Simulation summary

Within HSE06, MoB2P4 in P63mc is found to have a HSE06 bulk modulus of 170 GPa, an elastic shear modulus μ at the HSE06 level of 136 GPa and a modulus of elasticity (HSE06) of 323 GPa.
Within HSE06, Nb3Os2CuSn3 in Cc, #9 is found to have a HSE06 bulk modulus of 166 GPa, an elastic shear modulus μ at the HSE06 level of 74 GPa and a modulus of elasticity (HSE06) of 194 GPa.